DFT results

Crystal & Case & Functional & Remark & Result \\
\hline
amorphous HfO$_{2}$ surface at a coverage of 6.7 OH per nm² & N atom (bonded to 3 C, and to Hf of the surface) of intact adsorbed NMe3, coverage 0.84 per nm² & r²SCAN ΔSCF on r²SCAN+rVV10 geometries & its lab check passed, but had no case like this; one small patch, and a learned potential made the glass & N 1s core-level binding energy (CLBE, from the surface's pre-adsorption vacuum level, aligned to one measured peak) 404.65 eV \\
in-layer B interstitial defect in free-standing ML 2H-MoTe$_{2}$ & - & hybrid DFT (HSE06) & not checked against measurements & binding energy of the free neutral atom to the sheet (positive if bound) 4.93 eV \\